Compound; Space group; Case; Theory; Remark; Result
Zr3SnO8; P-1; (-121) surface; r2SCAN meta-GGA; with the H2O split; adsorption energy of H2O -1.62 eV
orthorhombic NaMgGa4; Immm; -; r2SCAN meta-GGA; -; bulk modulus 49 GPa